According to DFT (PBEsol), Ag₂Zn₂TeO₆ (space group C2/m) has a volume per atom of 13.9 Å³/atom.
According to r2SCAN meta-GGA, CaRhNiGe₂ (space group I-4m2) (in the CaRhNiSi₂ lattice) (remark: without LO-TO splitting) has a highest optical phonon frequency at Γ of 298 cm⁻¹.
According to PBEsol on HSE06 bands with spin–orbit coupling, Al₂BP₂As (space group P3m1) ((0001) in-plane biaxial strain of +0.5%) has an electron mobility averaged over all directions at room temperature of 456.3 cm² V⁻¹ s⁻¹, an average in-plane electron mobility at room temperature (strain plane) of 430.2 cm² V⁻¹ s⁻¹, a μe at room temperature (⊥ strained plane) of 508.4 cm² V⁻¹ s⁻¹, a hole mobility at room temperature averaged over x, y and z of 277.4 cm² V⁻¹ s⁻¹, a ⟨μh⟩ in the strained plane (300 K) of 384.3 cm² V⁻¹ s⁻¹ and a hole mobility perpendicular to the strained plane at room temperature of 63.55 cm² V⁻¹ s⁻¹.
According to r2SCAN meta-GGA, ordered Al₀.₂₅Ga₀.₇₅P₀.₇₅Sb₀.₂₅ (space group P3m1) has a formation energy from the elements of -0.43 eV/atom.
At the r2SCAN+rVV10 level, SiC (space group P-6m2) (P = 2 GPa) shows an a-axis length of 3.071 Å, a cell parameter along the c axis of 6.479 Å, a volumetric mass density of 2.516 g/cm³, an average nearest-neighbor distance of 1.773 Å, a minimum first-shell coordination distance d_min of Si of 1.773 Å and a first-shell Si bond distance (max.) of 1.773 Å. Experiment gives SiC (hexagonal, P63mc) at ambient pressure a density of 3.17 g/cm³ (single crystal, specific gravity).
According to DFT-LDA, Mo₃Cr (space group Pm-3n) has a density of states within about 0.2 eV of the Fermi energy of 0.655 states/eV per atom.
At the MACE-MPA-0 (machine-learned potential) level, BaTaNbO₆ (space group Cm) (remark: without LO-TO splitting) shows a highest optical phonon frequency at Γ of 794 cm⁻¹.
At the DFT (PBEsol) level, NaAgF₂ (space group P2₁/m) (+2% strain applied along the [100] axis) shows a calculated smallest direct gap of 1.148 eV.
According to BEEF-vdW, Ta₄GaSi (space group I422) has a volume per atom of 16.7 Å³/atom.
According to DFT-LDA, Co2Si (space group P-62m) has a density of states within about 0.2 eV of the Fermi energy of 1.057 states/eV per atom, a degree of spin polarisation around EF of -46.70 % and a largest local magnetic moment (spin contribution) of 0.958 Bohr magnetons.
At the HLE17 level, SrPbSe₂ (space group R-3m) shows a hole effective mass (harmonic mean over directions) of 0.465 m0.
At the r2SCAN meta-GGA level, KLiAg₃NBr₂ (space group R3m) (remark: doubtful: the cell and its end members may not have kept one structure) shows an E_mix (ref. KLi₄NBr₂ and KAg₄NBr₂, both R-3m) of 18.13 meV atom⁻¹.
At the r2SCAN+D3(BJ) level, LuTaO₄ (space group I4₁/a) (remark: doubtful) shows a conduction-band effective mass of 2.03 m0.
According to r2SCAN meta-GGA, GeSi₆C (space group P3m1) ((0001) in-plane biaxial strain of +1.5%) has an out-of-plane strain ε⊥ for the (0001) orientation of -0.463 %.
According to HSE06 hybrid DFT, LaBi₂O₄Br (space group P4/mmm) (+1.6% [100] uniaxial strain, lateral dimensions fixed) has a calculated electronic band gap of 2.00 eV.
According to r2SCAN meta-GGA, TaAl₂ (space group Cmmm) (remark: without LO-TO splitting) has a highest optical phonon frequency at Γ of 373 cm⁻¹.
At the r2SCAN0 level, ordered MgS₀.₂₅Se₀.₅Te₀.₂₅ (space group C2/m) shows a calculated smallest direct gap of 2.865 eV.
According to HSE06 hybrid DFT, Ta₃RuN₄ (space group P-6m2) has a density of states within about 0.2 eV of the Fermi energy of 0.310 states/eV per atom.
According to rev-vdW-DF2, Sr2AgAuCu2Si4 (space group C222) has a density of states within about 0.2 eV of the Fermi energy of 0.311 states/eV per atom.
According to DFT (PBEsol), CsCl-type YRh (remark: without LO-TO splitting) has a highest optical phonon frequency at Γ of 146 cm⁻¹.
At the optB88-vdW level, Y₃TaN₄ (space group Cmmm) (in the Sc₃TaN₄ lattice) shows a density of states within about 0.2 eV of the Fermi energy of 0.193 states/eV per atom.
According to DFT (PBEsol), ordered MgAu₂Se₀.₅S₃.₅ (space group P1) (remark: doubtful) has a direction-averaged optical dielectric constant of 13.57 and a mean long-wavelength refractive index of 3.684.
According to DFT (PBEsol), NbOsBi (space group F-43m) has a formation energy from the elements of 0.12 eV/atom.
At the SevenNet-l3i5 (machine-learned potential) level, MgAuF₄ (space group P2₁/c) shows a G_VRH of 23.88 GPa, a Young's modulus (Voigt–Reuss–Hill average) of 63.87 GPa, a Poisson's ratio νH in the Hill approximation of 0.337, a polycrystalline longitudinal elastic wave velocity vl of 4.000 km s⁻¹, a polycrystalline transverse sound velocity of 1.982 km s⁻¹ and a θD from the mean sound velocity of 278.0 K.
At the r2SCAN meta-GGA level, Ge2SnTe3S (space group Cm) shows a volume per atom of 29.2 Å³/atom.
At the r2SCAN meta-GGA level, CsHS (space group I4/m) (remark: without LO-TO splitting) shows a highest optical phonon frequency at Γ of 2539 cm⁻¹.
At the DFT (PBEsol) level, BaSrCuO₂Se (space group I4/mmm) shows a polycrystalline longitudinal elastic wave velocity vl of 4.505 km s⁻¹, a polycrystalline transverse sound velocity of 2.554 km s⁻¹ and a θD from the mean sound velocity of 319.8 K.
At the N12 level, TiTa2Mo (space group P4/mmm) shows a wavenumber of the lowest-lying optical phonon at the Brillouin zone centre (negative if imaginary) of 87.23 cm⁻¹.
At the DFT (PBEsol) level, ordered MgS₀.₆Se₀.₂Te₀.₂ (space group Imm2) (P = 1 GPa) shows a calculated electronic band gap of 1.65 eV.
According to DFT (PBEsol), CuAu-ordered Ga₀.₅Al₀.₅N (space group P-4m2) has a wavenumber of the lowest-lying optical phonon at the Brillouin zone centre (negative if imaginary) of 251.5 cm⁻¹, an average lattice thermal conductivity at room temperature of 132.3 W/(m K), a phonon thermal conductivity perpendicular to the c-axis at room temperature of 144.9 W/(m K) and a κl,avg (300 K, no isotope scattering) of 141.0 W/(m K).
At the PET-MAD-S 1.6 (machine-learned potential) level, ordered Cs₀.₅Na₀.₅I (space group P4/nmm) (remark: doubtful: the cell is unstable against strain in DFT) shows an elastic tensor component C11 of -9.14 GPa, an elastic tensor component C12 of 37.74 GPa, an elastic tensor component C13 of 2.57 GPa, an elastic tensor component C33 of 18.34 GPa and an elastic tensor component C44 of 2.16 GPa.
According to PET-OMat-S (machine-learned potential), Nb₄Pt (space group Fmmm) has a bulk modulus of 184 GPa.